First-principles data

Compound	Case	Theory	Remark	Result
amorphous In-Zn mixed oxide with a molar In-to-Zn ratio of 1:5	O atom (bonded to 1 In and 3 Zn; 2.86 Å from the defect) at an O vacancy holding one H (charge +1; as H on metal; the missing O was bonded to 4 Zn; nearest metals Zn at 1.8 Å, Zn at 1.8 Å, Zn at 2.4 Å, Zn at 2.9 Å and Zn at 3.1 Å)	r2SCAN	not checked against measurements; a learned potential made the glass; without the cell's charged background, about 0.2 eV higher per unit of positive charge; with the core hole its sign may differ	initial-state ΔBE(O 1s) vs. the O mean in the defect-free film 0.28 eV; O 1s binding energy shift without final-state effects, relative to the same atom in the absence of the defect -0.37 eV
V_O–NH complex near the a-SiO2/a-InGaZnO4 interface (model 2)	2.3 Å into the amorphous InGaZnO4 from interface 1	TASK	one site in one model; the glass itself may hold the carrier; the passivant doesn't stay bonded at the defect; includes a wider rearrangement of the stack; the same calculation in HSE06 missed its lab check	(+2/0) charge transition level above the VBM of amorphous InGaZnO4 0.52 eV